| Crystal | Space group | System | measured | Theory | Result |
|---|---|---|---|---|---|
| TiCoGe | P63mc | - | - | PBEsol | calculated density 7.333 g cm⁻³; mean NN distance 2.405 Å; lattice parameter a 3.967 Å; cell parameter along the c axis 5.961 Å; min. NN distance for Co 2.355 Å |
| In₂Ga₃Al₂N₇ (indium gallium aluminum nitride) | R3m, No. 160 | - | - | r2SCAN | conduction-band effective mass 0.17 m₀ |
| TaIrCu4 | F-43m | - | - | SevenNet-l3i5 (machine-learned potential) | lowest Γ-point phonon frequency excluding acoustic modes (imaginary reported as negative) 39.98 cm-1 |
| Mo₃TiSSe₇ | Cm, No. 8 | at p = 2 GPa | - | mBEEF | DOS within ~0.4 eV of EF 0.313 states/eV per atom |
| Au₂SiSe₃ | Cmc2₁, No. 36 | constrained to the Ag₂SiSe₃ lattice | - | HSE06 | computed minimum direct band gap 2.476 eV; hole eff. mass (directional harmonic avg.) 0.860 m₀ |
| C₆H₈B₂Te₄ | P1̄, No. 2 | - | - | r²SCAN+D3(BJ) | volume 16.5 Å³ per atom |
| Sn₃Si₆C | Imm2, No. 44 | - | - | PET-OMAD-S (machine-learned potential) | volume 21.5 Å³ per atom |
| CuGaSnSe₄ (copper gallium tin selenide) | I4̄, No. 82 | (001)-plane biaxial strain: +2% | - | r2SCAN | E_strained − E_unstrained 3.146 meV per atom; average in-plane normal stress (+ tensile, − compressive) 1.004 GPa |
| La2NiCuSi4 | Amm2 | +2.4% biaxial strain in the (001) plane, other dimensions held | - | MACE-MPA-0 (machine-learned potential) | E_strained − E_unstrained 12.45 meV per atom; average in-plane normal stress (+ tensile, − compressive) 4.292 GPa |
| Au₃La₃AsP₂H₃ | R3, No. 146 | - | - | r2SCAN | E_f -0.93 eV per atom |
| La₄PtO₈ (lanthanum platinum oxide) | Cmmm, No. 65 | constrained to the La₄NiO₈ lattice | - | PBEsol | computed minimum direct band gap 1.938 eV |
| Cr5B3 | I4/mcm | at 3 GPa | Cr5B3 (I4/mcm) at ambient pressure: band gap 0 eV (metallic, no gap) | HSE06 | computed energy gap 0.00 eV |
| Cd₃GeS₃Te | Amm2, No. 38 | (001)-plane biaxial strain: -4.5% | - | HLE17 | hole eff. mass (directional harmonic avg.) 0.689 m₀ |
| Hf₄Se₅S₃ | Pm, No. 6 | Pm-ordered, unlike-pair fraction 54% | - | PET-OMAD-S+D3(BJ) (machine-learned potential) | volume 22.0 Å³ per atom |
| Na₂ZnBr₄ (sodium zinc bromide) | Cmmm, No. 65 | (001)-plane biaxial strain: +2% | - | r2SCAN | conduction-band effective mass 0.41 m₀ |
| CaC₄O₄ | I4₁/amd, No. 141 | uniaxial strain ∥ [100]: +1.6% | - | RS-DDH | computed energy gap 7.07 eV |